H/Si(001)-(2×1) (fully covered apart from the reacting sites), band of the umbrella of SiH3 bonded to Si (2 modes per cell) at the reacting site after the step Si2H6(g) → SiH3* + SiH3* (at the two atoms of one dimer (bare Si and bare Si)), 2.4 nm² per periodic cell by rev-vdW-DF2 (remark: the product may have lower forms) -> harmonic vibrational frequency (intensity-weighted average) 828 1/cm